Computed values

Q: What does LC-ωPBE-D3(BJ)/SMD//B3LYP-D4 with no outer waters give for the reaction of [Cu(H₂O)₆]²⁺ with HS⁻ in water to give [Cu(HS)(H₂O)₄]⁺ and 2 H₂O (ligand, in any protonation state: sulfide) (remark: the same calculation in ωB97M-V/SMD missed its lab check; the method's mean absolute error on like measurements is 8.8 log units)?
A: The binding constant expressed as log10 K at 25 °C is 19.7.

Task: estimate the PBE0-D3(BJ)/SMD//B3LYP-D4 with no outer waters result for the complexation equilibrium [Mg(H₂O)₆]²⁺ + F⁻ ⇌ [MgF(H₂O)₅]⁺ + H₂O in water (remark: the same calculation in ωB97M-V/SMD missed its lab check; the method's mean absolute error on like measurements is 8.8 log units).
Answer: binding constant expressed as log10 K at 25 °C 13.7

Task: estimate the PBE0-D3(BJ)/SMD//B3LYP-D4 with 12 explicit outer waters result for the aqueous equilibrium [Ni(H2O)6]²⁺ + H2NSO3⁻ ⇌ [Ni(H2NSO3)(H2O)5]⁺ + H2O (ligand, in any protonation state: sulfamate) (remark: the same calculation in ωB97M-V/SMD missed its lab check; the method's mean absolute error on like measurements is 2.2 log units).
Answer: binding constant expressed as log10 K at 25 °C 3.7

Task: estimate the ωB97M-V/C-PCM//B3LYP-D4 with no outer waters result for the complex formation step C₂H₃N₃ + [Fe(H₂O)₆]³⁺ ⇌ [Fe(C₂H₃N₃)(H₂O)₅]³⁺ + H₂O in aqueous medium (ligand, in any protonation state: 1,2,3-triazole) (remark: the same calculation in ωB97M-V/SMD missed its lab check).
Answer: binding constant expressed as log10 K at 25 °C 4.0